Calculated properties

| formula | symmetry | case | functional | result |
|---|---|---|---|---|
| BaCaZnIn | F$\bar{4}$3m, No. 216 | - | PET-OMat-S (machine-learned potential) | atomic volume 32.4 Å³ per atom |
| Ta$_{4}$NbW | C2/m, No. 12 | (010) biaxial strain, ε = +1.6% | r2SCAN | lattice parameter a 10.56 Å; cell length b 3.211 Å; lattice parameter c 6.683 Å; volumetric mass density 15.47 g/cm³; nearest-neighbor distance averaged over all atoms 2.810 Å; minimum distance from Nb to its nearest neighbors 2.847 Å |